CuInSnSe4 (#74) by r²SCAN -> density 6.003 g/cm3, mean nearest-neighbour distance 2.519 Å, a 7.813 Å, lattice parameter b 7.852 Å, unit-cell parameter c 11.05 Å, average of the 6 shortest interatomic distances from the In site 2.748 Å [experimental value: CuInSnSe4 (tetragonal): density 5.58 g/cm³ (calculated from X-ray cell)]
InBi (indium monobismuthide) (#194) by r²SCAN -> density 8.673 g/cm3, mean nearest-neighbour distance 3.143 Å, a 4.380 Å, unit-cell parameter c 7.461 Å, average of the 8 shortest interatomic distances from the In site 3.290 Å
Cu4AgAl5 (#123) by GGA-PBEsol -> density 6.040 g/cm3, mean nearest-neighbour distance 2.604 Å, a 2.804 Å, unit-cell parameter c 17.38 Å, average of the 8 shortest interatomic distances from the Ag site 2.830 Å
Li2HPSe4 (#1) by r²SCAN -> density 3.424 g/cm3, mean nearest-neighbour distance 2.102 Å, a 5.750 Å, lattice parameter b 5.773 Å, unit-cell parameter c 6.573 Å, average of the 4 shortest interatomic distances from the Li site 2.606 Å
V6CSe2 (#12) by GGA-PBEsol -> density 6.925 g/cm3, mean nearest-neighbour distance 2.218 Å, a 10.43 Å, lattice parameter b 3.078 Å, unit-cell parameter c 7.108 Å, conventional unit-cell parameter β 91.57 deg
Sn4SiC5 (R3m) by r2SCAN+rVV10 -> density 5.744 g/cm3, mean nearest-neighbour distance 2.026 Å, a 3.304 Å, unit-cell parameter c 51.65 Å, avg. 1NN shell distance (Sn site) 2.147 Å
LiAuZn2Ge (#107) by GGA-PBEsol -> density 7.972 g/cm3, mean nearest-neighbour distance 2.581 Å, a 3.740 Å, unit-cell parameter c 12.13 Å, average of the 16 shortest interatomic distances from the Li site 3.243 Å
Mo4Co2NiRu (Pmm2) by r²SCAN -> density 10.37 g/cm3, mean nearest-neighbour distance 2.595 Å, a 2.678 Å, lattice parameter b 4.275 Å, unit-cell parameter c 18.51 Å, average of the 12 shortest interatomic distances from the Ru site 2.675 Å
Rb2CoF4 (#139), spins alternating (101) planes by GGA-PBEsol -> density 4.436 g/cm3, mean nearest-neighbour distance 2.256 Å
CoPd7 (#225) by r²SCAN -> density 11.40 g/cm3, mean nearest-neighbour distance 2.745 Å, a 7.765 Å, average of the 12 shortest interatomic distances from the Pd site 2.745 Å
Ta5MoCo4 (#123) by r²SCAN -> density 14.11 g/cm3, mean nearest-neighbour distance 2.658 Å, a 3.176 Å, unit-cell parameter c 14.42 Å, average of the 14 shortest interatomic distances from the Ta site 2.845 Å
C22H12Te4 (#2) by r2SCAN+D3(BJ) -> density 2.693 g/cm3, mean nearest-neighbour distance 1.270 Å, a 6.306 Å, lattice parameter b 8.724 Å, average of the 2 shortest interatomic distances from the Te site 2.101 Å
Ba4TiSn2RuO12 (#166) by r²SCAN -> density 6.525 g/cm3, mean nearest-neighbour distance 2.173 Å, a 5.832 Å, unit-cell parameter c 29.23 Å, average of the 6 shortest interatomic distances from the Ti site 1.972 Å
Mo2As2P (#38) by r²SCAN -> density 7.294 g/cm3, mean nearest-neighbour distance 2.457 Å
NbMoN2 (#51) by r²SCAN -> density 8.652 g/cm3, mean nearest-neighbour distance 2.200 Å, a 5.751 Å, lattice parameter b 2.908 Å, unit-cell parameter c 4.977 Å, average of the 6 shortest interatomic distances from the Nb site 2.207 Å
PdPt3Si4 (#2) by r²SCAN -> density 11.13 g/cm3, mean nearest-neighbour distance 2.421 Å, a 6.644 Å, lattice parameter b 6.652 Å, unit-cell parameter c 6.965 Å